Calculated properties

α-cristobalite SiO₂(101) surface with 4.9 single silanols/nm², etch step (*CH2)SiF2(CH3) + HF(g) → *CH3 + SiF3(CH3)(g) (HF breaking the last Si-C back bond), 1.63 nm² cell; transition-state theory on r2SCAN+rVV10 (remark: this method missed its lab check on barriers); log10 of the reaction rate per free site in s⁻¹ from the gas phase at 1 Torr and 250 °C: -8.2; log10 of the reaction rate per free site in s⁻¹ from the gas phase at 1 Torr and 600 °C: -3.8; base-10 logarithm of the first-order rate constant in s⁻¹ for reaction of the adsorbed reactant at 25 °C: -16.5; base-10 logarithm of the first-order rate constant in s⁻¹ for reaction of the adsorbed reactant at 250 °C: -4.1; base-10 logarithm of the first-order rate constant in s⁻¹ for reaction of the adsorbed reactant at 600 °C: 2.6